DFT results

Task: estimate the DFT-r2SCAN result for tetragonal yttrium dicarbide (space group I4/mmm) ((001)-plane biaxial strain: +1%).
Answer: lowest q = 0 optical phonon frequency ν_opt (minus sign if imaginary) 311.2 cm-1